Simulation summary

Crystal & Case & Theory & Remark & Reaction threshold energy from thermochemistry at 0 K [eV] \\
\hline
gas-phase ion-pair formation e⁻ + GaCl2(NMe3) → GaCl(NMe3)⁺ + Cl⁻ + e⁻ & - & CCSD(T)//ωB97X-D3(BJ) & not checked against measurements & 6.83 \\
the gas-phase dissociative electron attachment e⁻ + GaCl2(NEtMe) → GaCl2⁻ + NEtMe & - & CCSD(T)//ωB97X-D3(BJ) & not checked against measurements & 0.23 \\
gas-phase dissociative electron attachment e⁻ + Hf(iPr)(NMe2)3 → Hf(NMe2)3 + iPr⁻ & - & r²SCAN-D4//ωB97X-D3(BJ) & not checked against measurements & 3.17 \\
Cl⁺ fragment ion production via e⁻ + ZrCl3(NiPr2) → ZrCl2(NiPr2) + Cl⁺ + 2e⁻ in the gas phase & - & PBE0-D3(BJ)//ωB97X-D3(BJ) & not checked against measurements & 18.04 \\
gas-phase dissociative ionization e⁻ + MoCl2(NMe2) → MoCl2 + NMe2⁺ (rearranged) + 2 e⁻ & - & r²SCAN-D4//ωB97X-D3(BJ) & not checked against measurements & 9.28 \\
the gas-phase dissociative ionization e⁻ + WCp(NO) → WCp⁺ + NO + 2 e⁻ & - & CCSD(T)//ωB97X-D3(BJ) & not checked against measurements; a large triples correction; a ground state's spin is unsure & 10.13 \\
the gas-phase dissociative electron attachment e⁻ + Cu(nacnac)(NCMe) → Cu(NCMe)⁻ (as loosely held pieces) + nacnac & NCMe: acetonitrile, nacnac: N,N'-dimethyl-2,4-pentanediiminato & PBE0-D3(BJ)//ωB97X-D3(BJ) & not checked against measurements & 2.83 \\
gas-phase dissociative ionization e⁻ + Pd(NH2)(hfac) → Pd(hfac)⁺ + NH2 + 2 e⁻ & hfac: hexafluoroacetylacetonato & r²SCAN-D4//ωB97X-D3(BJ) & not checked against measurements & 10.65 \\
gas-phase dissociative electron attachment e⁻ + Y(NMe2)2(OH) → Y(NMe2)2 + OH⁻ & - & PBE0-D3(BJ)//ωB97X-D3(BJ) & not checked against measurements & 3.59 \\
gas-phase dissociative electron attachment e⁻ + MgCp(iPr) → Mg(iPr)⁻ + Cp & - & ωB97M-V//ωB97X-D3(BJ) & not checked against measurements & 2.69 \\
gas-phase dissociative electron attachment e⁻ + NbF4(OiPr) → NbF4 + OiPr⁻ & - & PBE0-D3(BJ)//ωB97X-D3(BJ) & not checked against measurements & 2.27 \\
gas-phase dissociative electron attachment e⁻ + Ni(OH)(hfac) → Ni(hfac)⁻ + OH & hfac: hexafluoroacetylacetonato & ωB97M-V//ωB97X-D3(BJ) & not checked against measurements; the double hybrid and the other functionals disagree; a ground state's spin is unsure & 1.92 \\
AsCl2⁻ formation through loss of neutral NiPr2 in DEA to gaseous AsCl2(NiPr2) & - & PBE0-D3(BJ)//ωB97X-D3(BJ) & not checked against measurements; a ground state's spin is unsure & 0.78 \\
gas-phase dissociative ionization e⁻ + CoCp(CO)(py) → CoCp(CO) + pyridine⁺ + 2 e⁻ & py: pyridine & r²SCAN-D4//ωB97X-D3(BJ) & not checked against measurements; a ground state's spin is unsure & 9.48 \\
the gas-phase dissociative electron attachment e⁻ + Hf(NMe2)3(OSiH3) → Hf(NMe2)2(OSiH3) + NMe2⁻ & - & ωB97M-V//ωB97X-D3(BJ) & not checked against measurements & 3.68 \\
gas-phase dissociative ionization e⁻ + In(NMe2)3 → In(NMe2)2 + NMe2⁺ (rearranged) + 2 e⁻ & - & r²SCAN-D4//ωB97X-D3(BJ) & not checked against measurements & 7.88 \\
the gas-phase dissociative electron attachment e⁻ + Pt(OH)(acac) → Pt(acac)⁻ + OH & acac: acetylacetonato & ωB97M-V//ωB97X-D3(BJ) & not checked against measurements & 2.46 \\
gas-phase dissociative ionization e⁻ + GeH(NMe2) → GeH + NMe2⁺ (rearranged) + 2 e⁻ & - & B2GP-PLYP-D3(BJ)//ωB97X-D3(BJ) & not checked against measurements & 9.13 \\
gas-phase ion-pair formation e⁻ + B(CH2SiMe3)Cl2 → B(CH2SiMe3)Cl⁺ + Cl⁻ + e⁻ & - & CCSD(T)//ωB97X-D3(BJ) & not checked against measurements & 7.77 \\
gas-phase dissociative ionization e⁻ + La(NH2)(NEtMe)2 → La(NEtMe)2⁺ (rearranged) + NH2 + 2 e⁻ & - & r²SCAN-D4//ωB97X-D3(BJ) & not checked against measurements & 8.27 \\
gas-phase dissociative electron attachment e⁻ + Ta(OMe)3 → Ta(OMe)2 + OCH3⁻ & - & CCSD(T)//ωB97X-D3(BJ) & not checked against measurements; a ground state's spin is unsure & 3.32 \\
gas-phase ion-pair formation e⁻ + PMe2(NEtMe) → PMe2⁻ + NEtMe⁺ (rearranged) + e⁻ & - & B2GP-PLYP-D3(BJ)//ωB97X-D3(BJ) & not checked against measurements & 7.56 \\
gas-phase dissociative electron attachment e⁻ + Se(NHMe)(NEtMe) → Se(NHMe)⁻ + NEtMe & - & r²SCAN-D4//ωB97X-D3(BJ) & not checked against measurements & 0.32 \\
the gas-phase dissociative ionization e⁻ + CoCp(thf) → CoCp⁺ + THF + 2 e⁻ & thf: tetrahydrofuran & PBE0-D3(BJ)//ωB97X-D3(BJ) & not checked against measurements & 7.68 \\